Calculated properties

ωB97X-D3(BJ) gives gaseous CF2ClBr⁻ (doublet, anion of: bromochlorodifluoromethane) a Cl-C-F angle of 108 degrees and a F-C-F angle of 107 degrees.